Simulation summary

Task: estimate the optB88-vdW//rev-vdW-DF2 result for the H-transfer step from adsorbed CH$_3$CH to the Ru(0001) surface, CH$_3$CH* → CH$_2$CH* + H* (remark: not checked against measurements).
Answer: reaction energy for separately adsorbed reactants and products -0.23 eV